AgFr₂SbCl₆ (Fm-3m), neutral V(Cl) defect, relative to the pure elements, supercell of 30 atoms
functional: HSE06 hybrid DFT
remark: doubtful: it includes the strain energy of another functional's geometry
defect formation energy: 2.59 eV

Cd₂Ba₂As₃ (C2/m), neutral V(As) defect (8-fold site), relative to the pure elements, supercell of 42 atoms
functional: DFT (PBEsol)
defect formation energy: 1.63 eV

Hg₂Cd₄Se₃Te₃ (P3m1), neutral V(Cd) defect (site 3 of 4), relative to the pure elements, supercell of 36 atoms
functional: DFT (PBEsol)
remark: doubtful
defect formation energy: 3.02 eV

ZnLa₄Mg₃ (P4/mmm), neutral V(Mg) defect (8-fold site), relative to the pure elements, supercell of 32 atoms
functional: r2SCAN+D3(BJ)+SOC
remark: doubtful: it includes the strain energy of another functional's geometry
defect formation energy: 1.42 eV

Al₂CuNi (Cm), neutral V(Al) defect (next to 9 Al and 3 Ni), relative to the pure elements, supercell of 36 atoms
functional: DFT-LDA
remark: doubtful: it includes the strain energy of another functional's geometry
defect formation energy: 1.72 eV

Al₄In₃ScN₈ (C2), neutral Sc(In) defect (site 2 of 2), relative to the pure elements, supercell of 32 atoms
functional: DFT (PBEsol)
defect formation energy: -3.25 eV

Al₄Ag₃ (R3), neutral Ag(Al) defect (site 1 of 2), Al-rich environment, 28 atoms per supercell
functional: vdW-DF2
remark: doubtful: it includes the strain energy of another functional's geometry
defect formation energy: -0.04 eV

ZnCoRhMn (F-43m), neutral Co(Mn) defect, relative to the pure elements, supercell of 32 atoms
functional: r2SCAN meta-GGA
defect formation energy: -0.08 eV